Formula & Space group & Theory & Crystal density [g/cm3] & ΔE vs. competing phases [meV atom⁻¹] & Cohesive energy (E$_{coh}$) [eV atom⁻¹] \\
\hline
Cs2PtAs2 & Cmcm & r²SCAN & 5.88 & -24 & 3.20 \\